DFT results

Within B3LYP-D4/C-PCM with no outer waters, [Pb(C<sub>2</sub>H<sub>7</sub>O<sub>7</sub>P<sub>2</sub>)(H<sub>2</sub>O)<sub>4</sub>]⁺ dissolved in water (distorted pentagonal pyramidal, singlet, ligand bound by 2 phosphoryl O, protonated at alcohol O and phosphoryl O ×3; ligand, in any protonation state: 1-hydroxyethane-1,1-diphosphonate) is found to have a r<sub>min</sub>(Pb–O_phosphoryl) of 2.380 Å, a longest Pb–phosphoryl O bond length of 2.648 Å, a minimum Pb–O(H2O) bond distance of 2.660 Å and a largest Pb–O<sub>w</sub> bond distance of 2.774 Å.